Calculated properties

4H-SiC in P6$_3$mc, nearest-neighbor Ti$_\text{Si}$–Vac$_\text{Si}$ pair, 4H polytype, charge -3, spin 1/2, on the hexagonal site of Si and the quasi-cubic site of Si, about C1 symmetry, nucleus: C with 3 Si at 1.80 to 1.82 Å, 3.37 Å from the atom with the most spin
functional: PBEsol on HSE06 geometries
remark: rough, as it's sensitive to the k-mesh
A$_{iso}$(¹³C): 19.8 MHz
dipolar ¹³C hyperfine coupling constant T (A∥ = a$_{iso}$ + 2T): 10.0 MHz